DFT results

Crystal; Symmetry; System; Functional; Remark; Result
monoclinic InAsTe3; P21/m; (001) surface; DFT (r2SCAN); perhaps lowered by a distortion; surface energy 0.1 J/m2
tetragonal Ba3Lu2O6; I4/mmm; -; MPB, on r2SCAN with the gap of HSE06; -; shortest wavelength at which a waveguide's dispersion is anomalous 662 nm
LaGeBi; Cmcm; -; vdW-DF-cx; -; energy of formation -0.8 eV/atom
Tm5Sb2; Cmcm; -; r2SCAN+rVV10; -; energy of formation -0.8 eV/atom
cubic Co3Ni; Pm-3m; -; DFT (r2SCAN); -; "largest atomic moment 1.99 μB; magnetisation 1.71 T; size of the spin polarisation at Fermi level 67 %; lead of parallel spins over the best other order 172 meV per magnetic atom"
K2GeSi6O15; P-1; temperature: 300; Boltzmann equation in r2SCAN; -; "mean lattice thermal conductivity in r2SCAN at 300 K 2.21 W/(m K); lattice thermal conductivity in its worst direction at 300 K by the Boltzmann equation in r2SCAN 1.95 W/(m K); ratio of the best direction's lattice thermal conductivity to the worst's at 300 K by the Boltzmann equation in r2SCAN 1.31; mean width of the phonons, as a share of their frequency, at 300 K by the Boltzmann equation in r2SCAN 4.00 %; share of the lattice thermal conductivity that is tunnelling between modes at 300 K by the Boltzmann equation in r2SCAN 29.00 %"
Ca3VN3; Cmcm; -; DFT (r2SCAN); -; "density 3.20 g/cm³; energy above competing phases -38 meV/atom; cohesive energy 4.88 eV/atom"
monoclinic CuBeGaSe3; Cm; -; hybrid DFT (HSE06); -; calculated least direct gap 1.79 eV